## dangling bond on a Ga atom back-bonded to two As and one O, near the interface between Al2O3 and In0.5Ga0.5As(001) terminated by cations, 0.5 Å into the In0.5Ga0.5As from interface 2, the lower cation-terminated (001) face of In0.5Ga0.5As against Al2O3, total charge 0, reaction: among the atoms of Ga-H + HCl, a step that breaks Ga-H, Al-O, Al-O and O-H and forms Ga-Cl, In-Cl and H-H
r2SCAN results
remark: one path at one site in one model; a more direct path may be much lower; a route with other bond changes is lower; the top is that of another move than the named bonds'; the start was held apart, and is no minimum; more than one step, with one saddle converged; the path dips below its start; the start differs between HSE06 and r2SCAN; only H's modes are counted, with one too many at the saddle; not checked against measurements
ZPE correction to the forward barrier (H): 0.130 eV
ZPE(TS) − ZPE(initial state), D isotope: 0.092 eV
zero-point contribution to the barrier of the back reaction with hydrogen: 0.121 eV
ZPVE correction to the reverse reaction barrier with D: 0.086 eV
ZPE correction to the reaction energy (H): 0.010 eV
change in reaction energy due to zero-point energy, deuterated: 0.007 eV

## O-vacancy defect near the interface between GeO2 and Ge(001), 1.9 Å into the amorphous GeO2 from interface 1, total charge +1, reaction: Ge-H-Ge → Ge-Ge + H on a nearby anion
r2SCAN results
remark: one path at one site in one model; the products have a lower arrangement; only H's modes are counted; not checked against measurements
ZPE correction to the forward barrier (H): -0.070 eV
ZPE(TS) − ZPE(initial state), D isotope: -0.049 eV
zero-point contribution to the barrier of the back reaction with hydrogen: -0.179 eV
ZPVE correction to the reverse reaction barrier with D: -0.126 eV
ZPE correction to the reaction energy (H): 0.109 eV
change in reaction energy due to zero-point energy, deuterated: 0.077 eV

## near-interface Si dangling bond with three O back-bonds at SiO2/Si(110), 4.3 Å into the amorphous SiO2 from interface 2, total charge 0, reaction: Si• + HCl → Si-Cl + H
r2SCAN results
remark: one path at one site in one model; the start was held apart, and is no minimum; a doubtful saddle; no saddle lies above both ends; more than one step, with one saddle converged; the path dips below its end; only H's modes are counted; not checked against measurements
ZPE correction to the forward barrier (H): 0.000 eV
ZPE(TS) − ZPE(initial state), D isotope: 0.000 eV
zero-point contribution to the barrier of the back reaction with hydrogen: 0.131 eV
ZPVE correction to the reverse reaction barrier with D: 0.093 eV
ZPE correction to the reaction energy (H): -0.131 eV
change in reaction energy due to zero-point energy, deuterated: -0.093 eV

## a Si dangling bond (backed by three C) near the interface of SiO2 on the polar faces of 4H-SiC (model 3), 0.6 Å into the 4H-SiC from interface 1, the Si face, (0001), of 4H-SiC against SiO2, total charge 0, reaction: Si• + HCl → Si-Cl + H
r2SCAN results
remark: one path at one site in one model; the released atom ends up bonded, not free; only H's modes are counted, with one too many at the saddle; not checked against measurements
ZPE correction to the forward barrier (H): 0.004 eV
ZPE(TS) − ZPE(initial state), D isotope: 0.003 eV
zero-point contribution to the barrier of the back reaction with hydrogen: -0.067 eV
ZPVE correction to the reverse reaction barrier with D: -0.047 eV
ZPE correction to the reaction energy (H): 0.071 eV
change in reaction energy due to zero-point energy, deuterated: 0.050 eV